BLYP gives LaYCu₂Se₄ in P3̄m1, #164 a formation energy of -1.30 eV per atom.
MS-PBEl gives BAl₄PSb₄ in R3m, #160 an average DOS within approximately ±0.2 eV of the Fermi level of 0.026 states/eV per atom.
HSEsol predicts that ordered Al₀.₅In₀.₅P₀.₂₅As₀.₂₅Sb₀.₅ in Fmm2, #42 (under uniaxial strain of +2% in the [100] direction) (remark: without LO-TO splitting) has a highest-frequency Γ mode without LO–TO splitting of 362 cm-1.
GGA-PBEsol gives germanium disulfide (GeS₂) in I4̄2d, #122 a lowest zone-centre optic mode frequency (negative when imaginary) of 90.79 cm-1, an isotropic average of the lattice thermal conductivity tensor at 300 K of 4.557 W/(m·K), an in-plane (⊥ c) lattice thermal conductivity at 300 K of 3.846 W/(m·K), a phonon thermal conductivity along the c-axis at 300 K of 5.980 W/(m·K) and an average κL at 300 K (isotopically pure) of 4.662 W/(m·K).